Computed values

Calculations on Na<sub>2</sub>AuBi (Cmme, #67) with r²SCAN yield a volume of 28 Å³/atom. Calculations on TaRe<sub>2</sub>B (Pnma, #62) with GGA-PBE yield a volume of 13 Å³/atom. With HSE, we obtain for La<sub>3</sub>MgGaS<sub>7</sub> (P6<sub>3</sub>, #173) a volume of 23 Å³/atom. With r2SCAN+D4, we obtain for V<sub>2</sub>Pt<sub>3</sub> (Pmm2, #25) a volume of 14 Å³/atom.